Computed values

Compound  Symmetry  Case  Theory  Remark  Principal ⁵¹V hyperfine value (smallest in size) [MHz]  Principal ⁵¹V hyperfine value (middle in size) [MHz]  Principal ⁵¹V hyperfine value (largest in size) [MHz]  Core-polarization part of the isotropic ⁵¹V hyperfine coupling [MHz]
4H-SiC  P63mc  P on C's site next to vanadium (V, which isn't a vacancy) on Si's site, 4H polytype, charge 0, spin 1, on the quasi-cubic site of C and the quasi-cubic site of Si, about C3v symmetry, nucleus: V with 4 C at 1.99 to 2.47 Å and 1 P at 2.28 Å, part of the defect and with the most spin  HSE06  transition-metal guests' couplings missed their lab check; the orbital term is left out, and may be large  4.44  -119  -119  -216